First-principles data

Crystal & Space group & System & Method & Result \\
\hline
Ba4N2HI & R-3m & +2.25% uniaxial strain along [0001], other dimensions held & PBEsol & frequency of the lowest Γ-point optical mode (negative values denote imaginary frequencies) 19.49 cm^-1 \\
Ca1 P1 Zn1 & C2/m, no. 12 & - & HSE06 & frequency of the lowest Γ-point optical mode (negative values denote imaginary frequencies) 123.4 cm^-1 \\
Cu1 Pt4 & I4/mmm, no. 139 & - & EAM (force field) & frequency of the lowest Γ-point optical mode (negative values denote imaginary frequencies) 64.93 cm^-1 \\
Au1 Mg4 Zr1 & P6/mmm, no. 191 & - & r²SCAN & frequency of the lowest Γ-point optical mode (negative values denote imaginary frequencies) -96.64 cm^-1 \\
Cu2 Nb3 & I4/mmm, no. 139 & at p = 4 GPa & MACE-MPA-0 (machine-learned potential) & frequency of the lowest Γ-point optical mode (negative values denote imaginary frequencies) 101.6 cm^-1 \\
ordered CuGa$_{0.5}$Al$_{0.5}$S$_2$ & I$\bar{4}$2m, no. 121 & - & r²SCAN & frequency of the lowest Γ-point optical mode (negative values denote imaginary frequencies) 91.79 cm^-1; mean clamped-ion dielectric constant 6.587; static refractive index n(0) averaged over directions 2.566 \\
Ag1 Br4 Co1 Cu1 & I$\bar{4}$, no. 82 & uniaxial strain ∥ [110]: +1.5% & PBEsol & frequency of the lowest Γ-point optical mode (negative values denote imaginary frequencies) 35.40 cm^-1 \\
Ba4 Bi1 O1 P1 & I4mm, no. 107 & +0.75% shear, axes [100] and [001] & HSE06 & frequency of the lowest Γ-point optical mode (negative values denote imaginary frequencies) 32.46 cm^-1 \\